Formula  Symmetry  System  Method  Remark  Result
hafnium silicate  I4₁/amd  Co interstitial (Coᵢ)  HSE06  a lower state may be missing; this method missed its lab check on levels  ZPL (e⁻ capture at q = +2) 4.10 eV; relaxation energy for electron capture in charge state +2 1.09 eV; average phonon energy for electron capture in charge state +2 71 meV; HR factor S, lower limit (e⁻ capture, charge state +2) 15.2; classical activation energy for non-radiative electron capture by a centre of charge +2 2.09 eV; emission maximum assuming radiative electron capture by a center of charge +2 3.02 eV
extra O atom at an interstitial site near the amorphous HfO₂/amorphous InGaZnO₄ interface  -  3.2 Å into the amorphous HfO2 from interface 2, bonded to 1 Hf + 1 O at charge +2, bonded to 1 Ga + 2 In + 1 Zn at charge -2  HSE06  one site in one model; the defect moves or rebonds away from this site; its depth differs with its charge  net spin moment of the cell at charge -2 0.00 μ_B; shortest bond length of the O atom, to Ga, charge state -2 1.952 Å; IAO atomic charge of O for the defect in charge state -2 -0.90 e
gas-phase reaction Co(tmeda)Cl₂ + SiH(CH₃)₃ → CoH(tmeda)Cl + SiCl(CH₃)₃  -  tmeda: tetramethylethylenediamine  ωB97M-V//ωB97X-D3(BJ)  -  Eckart-barrier tunneling enhancement factor at the highest saddle point at 100 °C 1; Eckart-barrier tunneling enhancement factor at the highest saddle point at 200 °C 1; Eckart-barrier tunneling enhancement factor at the highest saddle point at 300 °C 1; Eckart-barrier tunneling enhancement factor at the highest saddle point at 400 °C 1
rearranged form of bare C54-TiSi₂(001), after adsorbing 7.7 Br per nm²  -  1.57 nm² surface cell  r²SCAN+rVV10  a rebuilt layer, which a real surface needn't reach  broken back-bond count per simulation cell 17
bare Co(0001)  -  Cl atom (bonded to Mo, and to 2 Co of the surface; one of 2 alike) of intact adsorbed MoOCl4, coverage 1.19 per nm²  r²SCAN on r²SCAN+rVV10 geometries  at best metastable, as a reacted form is lower  Bader atomic charge q(Cl) in the electronic ground state -0.54 e; final-state partial charge on Cl from Bader analysis, including the charge of the core hole -0.04 e; adsorbate Bader electron gain in the core-hole state (overstates charge transfer) 0.71
m-hafnium oxide  -  P substitutional on O (PO), O_3c site, defect charge -1, off-site relaxation of P  r²SCAN + T-matrix  not checked against measurements; the defect's scattering is probably a little low; a charged defect's resonance can depend on the cell's size; the host's anharmonic force constants fit less well than usual  ν_res, lowest resonant scattering frequency of phonons, sharp or broad, from phase shifts 2.4 THz
a parallel bilayer of MoSi2N4 in AbBcBbA BcCaCcB stacking  -  at -2% biaxial strain, sites lettered from the bottom, anions in capitals  rev-vdW-DF2 with spin-orbit coupling  not checked against measurements  electrostatic potential offset Δφ of the upper layer relative to the lower (averaged over atomic positions) 104.8 mV
Ge(111)-H surface  -  reaction SiH3CH3(g) + H* → SiH2CH3* + H2(g) (exchange with a surface group; the two bonds swap partners) at a surface Ge atom, 1.25 nm² surface cell  transition-state theory on ωB97M-V//r²SCAN+rVV10  not checked against measurements  log10 of the reaction rate per free site in s⁻¹ from the gas at 1 Torr and 300 °C -18.5; log10 of the reaction rate per free site in s⁻¹ from the gas at 1 Torr and 400 °C -15.3; log10 of the reaction rate per free site in s⁻¹ from the gas at 1 Torr and 500 °C -13.0; log10 of the rate coefficient in s⁻¹ for crossing the barrier out of the adsorbed state at 300 °C -10.5; log10 of the rate coefficient in s⁻¹ for crossing the barrier out of the adsorbed state at 400 °C -7.2; log10 of the rate coefficient in s⁻¹ for crossing the barrier out of the adsorbed state at 500 °C -4.7
monoclinic zirconia  -  F substitutional on O adjacent to a Ge substitutional on Zr (FO–GeZr), lowest-energy configuration for each charge state  r²SCAN  not checked against measurements  algebraically smallest eigenvalue of Pij, the elastic dipole tensor, in the -1 charge state with EF at the valence-band edge (positive if the crystal expands) 5.0 eV; middle eigenvalue of the elastic dipole tensor, charge state -1, EF at the valence band maximum (positive for lattice expansion) 9.9 eV; largest principal elastic dipole component, q = -1, Fermi level referenced to and set at the VBM (positive sign for lattice dilation) 12.4 eV
clean (110) facet of GaAs  -  etch step (*As)2(*AsH)GaBr → the surface without it + GaBr(g) (GaBr leaving; once the site has reacted with 1 HBr), 1.35 nm² surface cell  HSE06-D3(BJ)//r²SCAN+rVV10  not checked against measurements; it's only for a move to another site  energy of reaction to the adsorbed products, before desorption 1.84 eV
reaction vtms* → Si(CH3)2(CHCH2)* + CH3* on Al/Cu-terminated θ-CuAl2(101)  -  vtms: vinyltrimethylsilane, SiC5H12  rev-vdW-DF2  not checked against measurements  reaction energy with each species adsorbed separately 0.20 eV
Ge–O bond cleavage in Ge(OH)F₂-OSiH₃ (a cluster model of SiGe oxide) by HF and H₃O⁺ in aqueous solution  -  3 additional explicit water molecules, 1 M preassociated etchant, alternative associative pathway, not the lowest path found  ωB97M-V/SMD//B3LYP-D4  this method missed its lab check; rough, as a constrained structure stands in for a saddle  Gibbs free energy barrier at 25 °C (largest rise from the reactants or any preceding minimum) 53.9 kJ mol⁻¹
H interstitial near the o-HfO₂(100)/a-Al₂O₃ interface  -  within amorphous Al₂O₃, 0.2 Å off interface 1, attached to 1 O in charge state q = +1, to 2 Al in charge state q = -1  HISS  one site in one model; a metastable level in HSE06; the H stays a proton, with its electrons on the stack's own atoms; the same calculation in HSE06 missed its lab check  ε(+1/0) above the valence band of orthorhombic-phase HfO₂ 6.17 eV
MgZn7Se8  F-43m  Nb on Zn's site, an ordered alloy, on the 4b site with 4 Se neighbours at a mean 2.47 Å  HSE06  -  shortest Nb–Se bond length, q = 0 2.59 Å; displacement of Nb from the lattice site in charge state 0 0.20 Å
aqueous cleavage of the B-O bond of B(OH)F-OSi(OH)₃ (a cluster model of borosilicate glass) by HF₂⁻ with NH₄⁺  -  associative mechanism, 3 additional explicit waters, preformed etchant complex at 1 mol/L  r²SCAN-D4/SMD//B3LYP-D4  this method missed its lab check; the change with temperature is unreliable; rough, as its top isn't a saddle  common logarithm of the transition-state theory (TST) rate per bond per second with 1 molar pre-associated etchant at 80 °C 5.6
amorphous Ga-Zn-O with Ga:Zn = 2:1  -  Zn atom (bonded to 4 O at 1.88 to 2.01 Å), pristine, quenched model 7  r²SCAN with semicore states  such values missed their lab check; a learned potential made the glass  ⁶⁷Zn quadrupole coupling constant (C_Q) -28.9 MHz
ZnO (wurtzite), Na content 16.7% and B content 16.7% of cation sites  -  zero stress, single Zn₃₂Na₈B₈O₄₈ SQS, lowest-energy unconstrained switching path found, 48 f.u. reversed  HSE06 on r²SCAN+rVV10 geometries  -  calculated band gap (at the transition state) 2.83 eV
Cl on N's site beside a vacancy of N in free-standing monolayer h-BN  -  -  rev-vdW-DF2  -  equilibrium charge state at midgap 0.00 e
AlN (wurtzite), Li content 4.17% and Si content 8.33% of cation sites  -  zero stress, single Al₄₂Si₄Li₂N₄₈ SQS, homogeneous polarization switching via the nonpolar h-BN-like phase  r²SCAN+rVV10  this method missed its lab check; real films switch at far lower fields  intrinsic coercive field from the maximum slope of the switching path, forward 31.7 MV/cm; Ec,int from the path's maximum slope, backward direction 32.0 MV/cm
zinc-blende aluminum arsenide  F4̄3m  Cr substitutional on Al (CrAl), q = -1, 4 unpaired spins  PBEsol (partly with r²SCAN force constants) + T-matrix  not checked against measurements; the defect's scattering is probably a little low; a charged defect's resonance can depend on the cell's size; leaves out scattering by the defect's spin or reorientation; from a small supercell, whose images affect the defect strongly; sensitive to a small gap between the defect's levels  ν_res, lowest resonant scattering frequency of phonons, sharp or broad, from phase shifts 1.5 THz
β-phase Si₃N₄ (0001) surface with areal densities of 6.0 NH₂/nm² and 6.0 NH/nm²  -  band of the antisymmetric Si-N stretch of NH2 bonded to two Si (one mode per cell) at the reacting site before the step N-MoF5* + N2H4 → N-MoF4(NHNH2)* + HF (earlier: MoF6 binds at N-H and loses F as HF; one surface proton had also moved), cell area 1.5 nm²  PBEsol  not checked against measurements; less sure, as it couples to atoms that were held; rough, from few k-points  IIR per cell (in-plane, x + y) 200 km/mol
amorphous Ga-Zn oxide (Ga:Zn = 5:1)  -  O atom (bonded to 3 Ga; 3.72 Å from the defect) at interstitial H (charge -1; as a hydroxyl; nearest metals Ga at 2.4 Å, Ga at 2.5 Å, Ga at 2.5 Å, Ga at 2.6 Å and Zn at 2.6 Å)  LAK on r²SCAN geometries  such values missed their lab check; a learned potential made the glass; metals trap two of the electrons; includes a lasting rearrangement of the glass  electric quadrupole coupling constant C_Q of the O-17 nucleus 5.41 MHz
4H-silicon carbide  -  As substitutional on Si adjacent to a Ga substitutional on Si (AsSi–GaSi), lowest-energy configuration for each charge state  HSE06  not checked against measurements  formation energy relative to the unstrained crystal at -1.5% hydrostatic volume strain, defect charge 0 136 meV; formation energy relative to the unstrained crystal at +1.5% hydrostatic volume strain, defect charge 0 -132 meV; formation energy at -2% (001) biaxial strain relative to the unstrained crystal, q = 0 329 meV; formation energy at +2% (001) biaxial strain relative to the unstrained crystal, q = 0 -313 meV; E_form(ε = -1%) − E_form(ε = 0), uniaxial σ ∥ [100], q = 0, lowest-energy orientation 62 meV; E_form(ε = +1%) − E_form(ε = 0), uniaxial σ ∥ [100], q = 0, lowest-energy orientation -65 meV
OH-terminated α-cristobalite SiO₂(101) with 4.9 single Si-OH groups per nm²  -  band of the antisymmetric C-H stretch of CH3 bonded to Si (6 modes per cell) at the reacting site before the step O-SiMe3* + MgCp2 → O-Mg(C5H5)* + Si(C5H5)Me3 (earlier: SiMe3(NMe2) binds at O-H and loses NMe2 as HNMe2), cell area 1.6 nm²  r²SCAN+rVV10  such values missed their lab check in r2SCAN+rVV10  harmonic freq. (intensity-weighted avg.) 3094 cm⁻¹; anharmonic vibrational frequency in the Morse approximation 2968 cm⁻¹; ω_harm (D in place of H) 2288 cm⁻¹